Computed values

Calculations on a surface Pd atom (bonded to 9 Pd, and to Mo of the adsorbate; 0.1 Å below the adsorbate-free surface's top heavy atom; one of 2 alike) beside the adsorbed product of the step MoCl5 → MoCl4* + Cl* on bare Pd(111) (coverage 0.95 per nm²) with PBEsol ΔSCF on r2SCAN+rVV10 geometries (remark: its lab check passed, but had no case like this; may be in another magnetic state; the product may have lower forms) yield an EB(Pd 3d5/2) (EF = 0, calibrated to one experimental line) of 335.67 eV and a ΔBE(Pd 3d5/2) vs. the substrate peak of 0.58 eV.